Calculated properties

Crystal, Symmetry, System, Method, Remark, Result
"silicon (100)-(2×1) surface, dimer dangling bonds each saturated by one H", -, "reaction Si-H* + SiH2(NEt2)2 → Si-SiH2(NEt2)* + HNEt2 (ligand exchange on a hydrogen-ended surface), 1.18 nm² slab cell", RPBE//r2SCAN+rVV10, not checked against measurements; the by-product is still bonded, "reaction energy (from the separated reactants to the adsorbed products, before desorption) 1.33 eV; desorption energy of the gaseous product -1.02 eV"
"7-cation-layer α-Al2O3(0001) slab (corundum, R-3c) in vacuum", -, "bare surfaces, 2 × 2 lateral supercell, indices for lattice parameters 4.8, 4.8 and 13.0 Å", r2SCAN on r2SCAN+rVV10 geometries, not checked against measurements, "surface energy (mean of both faces) 1.9 J/m2; energy relative to the bulk α (corundum, R-3c) phase 334.1 meV per cation; magnitude of the difference between its faces' vacuum levels 0.01 eV"
"amorphous WO3 surface bearing 4.1 OH groups per square nanometer, a model of the native oxide on W metal", -, "reaction Ru(tmm)(CO)3 → Ru(tmm)(CO)2* + CO (Ru(tmm)(CO)3 = tricarbonyl(trimethylenemethane)ruthenium) at a full inhibitor layer of acetic acid (bound by AcOH + OH* → C2H3O2* + H2O; 3.4 per nm²), lateral cell area: 1.46 nm²", r2SCAN+rVV10, not checked against measurements; one patch of a glass that a learned potential made, reaction energy (from the separated reactants to the adsorbed products) 0.59 eV; reaction energy (from the separated reactants to the separated products) 0.92 eV
"SiMe3(NMe2) adsorbed on chlorinated monoclinic HfO2(-111), with 2.3 terminal Cl and 6.9 bridging Cl per nm²", -, "coverage 0.76 per nm², intact", HSE06-D3//r2SCAN+rVV10, not checked against measurements, adsorption energy (negative if bound) -0.63 eV
a-Al2O3/a-InGaZn4O7 stack, -, Zn atom (bonded to 4 O at 1.90 to 2.19 Å; 3.5 Å from the defect's centre; 0.4 Å into the amorphous InGaZn4O7 from the interface) at an O vacancy with added 2 H (charge +4; 1.6 Å into the amorphous Al2O3 from the interface) in a stack, hybrid DFT (HSE06), one small model of the interface; includes a wider rearrangement of the stack; atoms move off their sites; the passivant doesn't stay bonded at the defect, intrinsic-atomic-orbital (IAO) charge of Zn (ground state) 1.51 e
the reaction O2* → 2 O* on Rh(111) precovered with 3.0 CH2CHCH2 per nm², -, 1.01 nm² cell, harmonic transition-state theory on optB88-vdW//rev-vdW-DF2, the same calculation in rev-vdW-DF2 missed its lab check on clean surfaces' barriers; any barrier to entering the layer is left out, "log10 of the reaction probability per collision from the gas (300 °C, if the layer doesn't block it) 0.0"
AlPt, "P2_13, #198", -, PBEsol + non-self-consistent spin-orbit coupling on rescaled r2SCAN geometries, not checked against measurements, bulk ballistic conductance per area at 300 K (along [100]) 0.198 ×10¹⁵ S/m²
a-InGaZnO4, -, "O atom (bonded to 2 In, 1 Ga and 1 Zn at 1.94 to 2.19 Å), quenched structure 5, no defects", HSE06 on r2SCAN geometries, such values missed their lab check; a learned potential made the glass, quadrupole coupling C_Q of ¹⁷O 2.24 MHz